Computed values

| compound | space group | case | theory | remark | result |
|---|---|---|---|---|---|
| fluorinated β-Ga2O3(010), with 2.9 terminal F and 8.7 bridging F per nm² | - | etch step HBr(g) → Br (on 1 Ga) + H (on 1 O) (HBr splitting its H-Br bond, starting over Ga and O), 1.37 nm² cell | transition-state theory on RPBE//r2SCAN+rVV10 | not checked against measurements; the surface is metastable, as it has a lower form | log10 of the rate of crossing the barrier in s⁻¹ (from the gas at 1 Torr, per free site, 250 °C) -2.8; log10 of the rate of crossing the barrier in s⁻¹ (from the gas at 1 Torr, per free site, 600 °C) -0.6 |
| RuAl (ruthenium aluminide) | Pm$\bar{3}$m, No. 221 | in compression along [110], other stresses relaxed | DFT-PBEsol | past the first instability in r2SCAN | true compressive stress (at 12% compressive strain) 35.2 GPa; true compressive stress (at 14% compressive strain) 36.4 GPa; true compressive stress (at 15% compressive strain) 35.9 GPa; true compressive stress (at 16% compressive strain) 31.5 GPa |